Calculated properties

## Pd4BiAs3 (100) surface in Imm2, d_slab = 9.7 Å
hybrid DFT (HSE06) results
work function: 4.74 eV

## Zr3Ti2N5 (110) surface in I4/mmm, d_slab = 8.9 Å
DFT (r2SCAN) results
work function: 2.06 eV

## Ta5W6Mo (001) surface in Immm, d_slab = 13.5 Å
HSEsol results
work function: 4.96 eV

## MoRu3Al2 (110) surface in P4/mmm, d_slab = 8.4 Å
DFT-PBEsol results
remark: doubtful: this method may have relaxed the cell to another structure than the given one
work function: 4.86 eV

## Mn3Fe2Co, thin film exposing the (010) face, approximately 8 Å thick, indexed in the ordered unit cell, with Ni on the outermost Mn sites
DFT (r2SCAN) results
remark: doubtful
work function: 4.63 eV

## IrNi (001) surface in I41/amd, d_slab = 9.3 Å
DFT (r2SCAN) results
work function: 5.34 eV

## TiTaW2 (010) surface in Imm2, d_slab = 9.0 Å
DFT (LDA) results
work function: 4.93 eV

## CaY3Bi4 in P2/c, (010) surface, 8.8 Å film
optB88-vdW results
work function: 4.33 eV

## ZrNi2Si2 in I4/mmm, (100) surface, 11.2 Å film
DFT (r2SCAN) results
work function: 4.64 eV

## Ta6RhPt5 (001) surface in Immm, d_slab = 5.9 Å
DFT-PBEsol results
work function: 4.63 eV

## TiNiSi-type MnCoGe (010) surface, d_slab = 3.7 Å
hybrid DFT (HSE06) results
work function: 4.03 eV

## CrP4 in C2/c, (001) surface, 7.9 Å film
vdW-DF2 results
remark: doubtful
work function: 5.45 eV

## TaNbP2 (010) surface in Pc, d_slab = 9.4 Å
DFT-PBEsol results
work function: 4.03 eV

## IrSnS4 in C2/m, 2D sheet, 1-layer
HSE06+D3(BJ) results
work function: 6.83 eV

## scandium monogermanide (ScGe) in I41/amd, (101) surface plane, d_slab = 7.6 Å
HISS results
work function: 2.73 eV

## AgCuNiSn (010) surface in Ama2, d_slab = 4.5 Å
DFT-PBEsol results
work function: 4.52 eV